Calculated properties

α-cristobalite SiO₂ (101) with silanol number αOH = 4.9 nm⁻² (single silanols), Zr atom (in C6H17N3Zr; bonded to 3 N and C, and to 2 O of the surface) of the adsorbed product of the step O-Zr(NMe2)3* + O → O-Zr(NMe2)2(NMeCH2)* + OH (earlier: Zr(NMe2)4 binds at O-H and loses NMe2 as HNMe2), coverage 0.61 per nm² | PBEsol ΔSCF on r2SCAN+rVV10 geometries (remark: not checked against measurements; the product may have lower forms; less sure for a transition metal in a compound) | Zr 3d5/2 binding energy shift referenced to Zr bonded to 4 N in gas-phase tetrakis(dimethylamido)zirconium 0.72 eV